Computed values

formula & system & method & remark & core-level In 3d binding-energy shift (relative to its element's mean in the defect-free film) [eV] \\
\hline
low-density non-crystalline InGaZnO$_{4}$ (mass density 4.75 g/cm³) & In atom (neighbours O at 2.02, 2.06, 2.07 and 2.11 Å; nearest metal Ga at 3.13 Å; 2.48 Å from the defect) at an O vacancy (charge +2; the missing O was bonded to 1 In and 2 Ga; nearest metals In at 2.5 Å, Ga at 2.6 Å, Ga at 2.8 Å, Zn at 3.3 Å and Zn at 3.3 Å) & LAK ΔSCF on r2SCAN geometries & not checked against measurements; a learned potential made the glass; without the cell's charged background, about 0.2 eV higher per unit of positive charge & 0.82 \\